- hydroxylated anatase TiO2(001), with 4.7 terminal OH per nm², S atom (in CH3O3S; bonded to 3 O and C) of reacted MeSO3H (split into CH3O3S (on Ti) and H (on O)), coverage 0.78 per nm²: r2SCAN ΔSCF on r2SCAN+rVV10 geometries (remark: not checked against measurements; the real surface's full reconstruction is left out; other products may be lower) core-level S 2p3/2 binding-energy shift (relative to S bonded to 3 O and C in gaseous MeSO3H) -0.67 eV, initial-state part of the S 2p3/2 shift (relative to S bonded to 3 O and C in gaseous MeSO3H) 0.92 eV, final-state (screening) part of the S 2p3/2 shift (relative to S bonded to 3 O and C in gaseous MeSO3H) -1.59 eV
- hydroxylated monoclinic ZrO2(-111), with 4.5 bridging OH per nm², S atom (bonded to H and C, and to Zr of the surface; donating an H bond to O) of intact adsorbed BuSH, coverage 0.75 per nm²: PBEsol ΔSCF on r2SCAN+rVV10 geometries (remark: not checked against measurements; at best metastable, as a reacted form is lower; a bond of the surface opens) core-level S 2p3/2 binding-energy shift (relative to S bonded to H and C in gaseous BuSH) -1.49 eV